Simulation summary

We ran r2SCAN+rVV10 on one adsorbed Mo atom on a (110)-oriented Cu substrate compressed by 3% along both in-plane directions (remark: the adatom is metastable, as it's lower once it enters or rearranges the surface; the adatom is partly embedded, or the surface buckles under it) and found that its energy change upon incorporation by exchange with a surface atom is -0.016 eV.